Simulation summary

crystal	case	theory	remark	momentum-transfer cross section (at 100 eV) [Å²]	momentum-transfer cross section (at 300 eV) [Å²]	momentum-transfer cross section (at 1000 eV) [Å²]	momentum-transfer cross section (at 3000 eV) [Å²]
pair of neutral Kr and Pb atoms in vacuum	lowest electronic state found, classical scattering by the repulsive part of the potential, by centre-of-mass energy	scalar-relativistic MP2	not checked against measurements	5.64	3.53	2.00	1.09
pair of neutral Be and Ne atoms in vacuum	lowest electronic state found, classical scattering by the repulsive part of the potential, by centre-of-mass energy	scalar-relativistic MP2	not checked against measurements	1.24	0.609	0.199	0.0628
pair of neutral Pd and Sb atoms in vacuum	lowest electronic state found, classical scattering by the repulsive part of the potential, by centre-of-mass energy	scalar-relativistic PBE0	not checked against measurements	5.32	3.50	1.96	1.07
pair of neutral C and Ni atoms in vacuum	lowest electronic state found, classical scattering by the repulsive part of the potential, by centre-of-mass energy	scalar-relativistic PBE0	not checked against measurements	1.77	1.05	0.506	0.209